Calculated properties

one-shot HSE06 on r²SCAN+rVV10 orbitals and geometries run on free-standing (010) slab of polar orthorhombic (Pca21) ZrO2 with 6 cation layers, polar axis c, 2×1 cell, bare, doped with 1 Al for Zr and 1 interstitial H per 54 Å² cell, dopants in the middle layers (remark: not checked against measurements) finished: solution energy (corundum and H2O consumed, monoclinic ZrO2 formed) = 0.567 eV per Al